{"compound": "gas-phase reaction SnPhCl3 → SnCl3 + Ph", "method": "a collision-limit estimate on ωB97M(2)//PBE0-D3(BJ)", "remark": "not checked against measurements", "log10 of the upper limit to the high-pressure-limit rate constant (s⁻¹) at 200 °C": -17.3, "log10 of the upper limit to the high-pressure-limit rate constant (s⁻¹) at 300 °C": -10.9, "log10 of the upper limit to the high-pressure-limit rate constant (s⁻¹) at 400 °C": -6.5}
{"compound": "reaction of the F⁻ anion with GeH(OH)2–SiH3 (model compound for SiGe) that cleaves the Ge–Si linkage in water", "system": "1 M etchant, 3 more waters treated explicitly, associative channel", "method": "ωB97M-V/SMD//B3LYP-D4", "remark": "this method missed its lab check", "ΔE_elec of the product complex vs. separated reactants [kJ/mol]": -62.0}
{"compound": "NH2/NH-terminated amorphous Si3N4 (4.3 NH2/nm², 4.3 NH/nm²)", "system": "reaction C4H7O2* + H* → nPrCOOH at a full inhibitor layer of butanoic acid (bound by nPrCOOH + NH2* → C4H7O2* + NH3; 4.3 per nm²), supercell area of 1.16 nm²", "method": "rev-vdW-DF2//r2SCAN+rVV10", "remark": "r2SCAN+rVV10 missed its lab check on layers' densities and losses; its edge-sharing tetrahedra may be unusually reactive; one patch of a glass that a learned potential made; the slab has a lower form", "energy change of reaction, with the products still adsorbed [eV]": 2.43, "reaction energy after desorption of the gaseous product [eV]": 4.08, "by-product desorption energy [eV]": 1.65}
{"compound": "interstitial O solute at the asymmetric 52.2° Σ75 (3 -4 0)/(2 -11 10) boundary in fcc Cu", "system": "ML-potential energy ranking 3 of 96 (1 = lowest energy), solute loading 1.04 atoms per nm²", "method": "r2SCAN", "remark": "may depend on the cell's size", "nearest-neighbor O-Cu distance (shortest) [angstrom]": 1.97, "Bader charge of the O solute [e]": -1.11, "volume of the O solute's Voronoi cell [Å³]": 9.6}